Within GGA-PBEsol, a (322) slab of cubic Mo in Im3̄m, no. 229 (vicinal to (211), no surface reconstruction) (remark: not checked against measurements) is found to have a surface energy per unit area of 3.4 J m-2. In experiments on Mo (Im-3m), the mean surface energy is 1.96 J/m² (at melting point).

Si(nPr)Cl3 adsorbed on bare TiN(100) (molecularly adsorbed at 0.86 per nm²) was studied in rev-vdW-DF2 (remark: at best metastable, as a reacted form is lower in r2SCAN+rVV10; a bond of the surface opens), where its shortest interfacial Cl-Ti bond, adsorbate Cl to substrate Ti equals 2.50 Å.

polar o-HfO₂ with 3.12% of the cations replaced by Ba and 1.56% of the O sites left vacant as compensation ((001) film, -1% biaxial strain, Hf₃₁BaO₆₃ SQS cell, homogeneous polarization switching via the tetragonal phase) was studied in LDA (remark: the same calculation in r2SCAN+rVV10 missed its lab check; real films switch at far lower fields), where its intrinsic switching field from the maximum slope of the energy path, forward equals 16.7 MV/cm and its intrinsic switching field from the maximum slope of the energy path, backward equals 9.2 MV/cm.

a bilayer of α-In2Se3 (fourfold side down) on α-In2Se3 (fourfold side up) in AcBbA AbBcA stacking (0.5 GPa pressure applied perpendicular to the layers, first letter is the lowest site, anion sites in capitals) was studied in r²SCAN+rVV10 (remark: not checked against measurements; a layer's own planes slip at some shifts, so it may keep its form only by symmetry), where its energy (enthalpy) relative to AcBbA BcCaB stacking equals 124.36 meV per unit cell and its van der Waals gap (distance between facing atomic planes) equals 3.780 Å.

A surface Zr atom (bonded to 5 O, and to F of the adsorbate; 1.4 Å below the adsorbate-free surface's top heavy atom) beside reacted XeF2 (split into Xe (on Zr) and 2 × F (on Zr)) on clean monoclinic ZrO₂(1̄11) surface (surface concentration Γ = 0.75 nm⁻²) was studied in r²SCAN ΔSCF on r²SCAN+rVV10 geometries (remark: its lab check passed, but had no case like this; other products may be lower; less sure for a transition metal in a compound), where its ΔEB(Zr 3d5/2) relative to the substrate line equals 0.10 eV, its ΔBE_initial(Zr 3d5/2) vs. substrate peak equals -0.12 eV and its ΔBE_final(Zr 3d5/2) vs. substrate peak equals 0.22 eV.

A Pt interstitial defect in rutile TiO₂ in P4₂/mnm, no. 136 was studied in r²SCAN with HSE06 band edges (remark: a lower state may be missing), where its ZPL (h⁺ capture at q = +2) equals 2.10 eV, its lattice reorganization energy λ (h⁺ capture, initial q = +2) equals 1.14 eV, its average phonon energy ⟨ħω⟩ for hole trapping at a defect of charge +2 equals 56 meV, its Huang–Rhys factor S (lower bound, hole capture, q = +2) equals 20.2, its classical barrier ΔEb for non-radiative hole capture in the +2 charge state equals 0.20 eV and its full width at half maximum of the emission band at 300 K for hole capture at charge +2 equals 0.67 eV.

Within r²SCAN, an extra O atom in amorphous Ti35Si22N43 (in one cell, at the most stable site, with nearby atoms Si 1.66, Ti 2.04, Ti 2.12, Ti 2.20 Å away, without zero-point energy) (remark: not checked against measurements; a learned potential made the glass) is found to have an energy of solution per solute atom at the most favorable site with respect to gas-phase triplet O₂ of -4.29 eV.

An In atom (neighbours O at 2.09, 2.10, 2.14 and 2.45 Å; H at 1.79 Å; nearest metal Ga at 3.14 Å; 1.79 Å from the defect) at interstitial H (charge -1; as H on metal; nearest metals In at 1.8 Å, Zn at 2.0 Å, Ga at 2.9 Å, Ga at 3.0 Å and Ga at 3.2 Å) in InGaZnO₄ (amorphous) was studied in LAK ΔSCF on r²SCAN geometries (remark: not checked against measurements; a learned potential made the glass; usually not the lowest form at this charge; includes a lasting rearrangement of the glass; without the cell's charged background, about 0.2 eV higher per unit of positive charge), where its core-electron binding energy shift ΔCEBE of In 3d from the In mean in the defect-free film equals -0.16 eV.

Within PBEsol (partly with r²SCAN force constants) + T-matrix and Boltzmann transport, a substitutional C impurity at the Al site in zinc-blende AlP (charge state +1, free-carrier scattering neglected) (remark: the same calculation in r2SCAN missed its lab check on dopants that give free carriers; the defect's scattering is probably a little low) is found to have a defect concentration at which κ_latt(300 K) is 10% below its defect-free value of 1.5e+19 cm^-3 and a defect concentration at which κ_latt(300 K) is 50% below its defect-free value of 2.6e+20 cm^-3.

Within LDA, perovskite CaTiO3 with 3 La for Ca and 3 Al for Ti in 8 formula units (one quasi-random cell, stress-free, space group P1, pseudocubic axes a ≤ b ≤ c) (remark: not checked against measurements) is found to have a lattice parameter a of 3.761 Å, a b of 3.770 Å, a unit-cell dimension c of 3.777 Å and a volume per formula unit of 53.54 Å^3.

A substitutional Ge impurity at the Si site in cubic CoSi₂ in Fm3̄m, no. 225 was studied in PBEsol + defect scattering theory (remark: not checked against measurements), where its residual resistivity increase per at.% of defects, dilute limit equals 0.158 μΩ cm per at.%.

Within r²SCAN+rVV10, the etch step (*N)2(*NH)Si(NH2) + HF(g) + HF(g) → (*N)(*NH)SiF(NH2) + *NH + HF(g) (HF breaking the Si-N back bond (to *N), with a second HF as the proton's relay) on a-Si₃N₄ surface model with 4.3 NH₂ sites and 4.3 NH sites per nm² (Si site with initial Si-N bond lengths of 1.71, 1.71, 1.81 and 1.85 Å, cleavage of the 1.81 Å bond, 1.16 nm² surface cell) (remark: not checked against measurements; its edge-sharing tetrahedra may be unusually reactive; one patch of a glass that a learned potential made; one site of one small amorphous model; the surface is metastable, as it has a lower form) is found to have a reaction energy ΔEr (free reactants → free products) of -1.22 eV and a reaction energy before product desorption (relative to isolated reactants) of -1.81 eV.

Within r²SCAN, an O atom (bonded to 1 In and 2 Ga at 1.83 to 2.30 Å) in amorphous In-Ga-Zn-O (In:Ga:Zn = 1:3:2) (pristine, quenched model 3) (remark: such values missed their lab check; a learned potential made the glass) is found to have a ¹⁷O C_Q of -2.76 MHz and an EFG asymmetry parameter η of 0.64.

the gas-phase ion-pair formation e⁻ + Ga(CH2tBu)Cl2 → Ga(CH2tBu)Cl⁺ + Cl⁻ + e⁻ was studied in ωB97M-V//ωB97X-D3(BJ) (remark: not checked against measurements), where its minimum energy thermochemically required for the reaction at 0 K equals 7.33 eV.

Within rev-vdW-DF2, Al(CH3CH(CH2)CH3)3 adsorbed on Al-terminated θ-CuAl2(001) (remark: some starts fell apart, so it may be short-lived) is found to have a ΔZPVE on adsorption of 0 eV, a q_Bader(ads) of -0.31 e, an adsorption-induced work function change at a coverage of one adsorbate per 1.83 nm² of -0.12 eV and a highest harmonic wavenumber of the adsorbate of 3007 1/cm.

A Hf atom (in C7H12HfN; bonded to H, N and 5 C, and to O of the surface) of the adsorbed product of the step O-Hf(C5H5)(NMe2)2* + H2 → O-HfH(C5H5)(NMe2)* + HNMe2 (earlier: HfCp(NMe2)3 binds at O-H and loses NMe2 as HNMe2) on (101)-oriented α-cristobalite SiO₂ with a single-silanol surface concentration of 4.9 × 10¹⁴ cm⁻² (surface concentration Γ = 0.61 nm⁻²) was studied in PBEsol ΔSCF on r²SCAN+rVV10 geometries (remark: not checked against measurements; the product may have lower forms; less sure for a transition metal in a compound), where its Hf 4f7/2 BE shift vs. Hf bound to 3 N and 5 C in CpHf(NMe2)3 vapor equals 1.10 eV.